DFT results

Formula; Space group; Case; Functional; Electronic DOS in a window of about ±0.4 eV centered on the Fermi energy [states/eV per atom]
HfPd2In intermetallic; P4/mmm, #123; neutral Vac(Hf), 32-atom simulation cell; r²SCAN+D3(BJ)-ATM+SOC; 0.488